Simulation summary

formula & case & method & remark & Arrhenius activation energy of molecular desorption (250 °C) [eV] & log10 of the rate constant of molecular desorption in s⁻¹ (150 °C) & log10 of the rate constant of molecular desorption in s⁻¹ (250 °C) & log10 of the rate constant of molecular desorption in s⁻¹ (350 °C) & log10 of the rate constant of molecular desorption in s⁻¹ (450 °C) \\
\hline
amorphous SiO2 with 4.1 OH per nm² & Si2Cl6 adsorbed, 1.45 nm² cell & transition-state theory on ωB97M-V//r²SCAN+rVV10 & not checked against measurements; one patch of a glass that a learned potential made; the slab has a lower form & 0.73 & 8.3 & 10.0 & 11.1 & 11.9 \\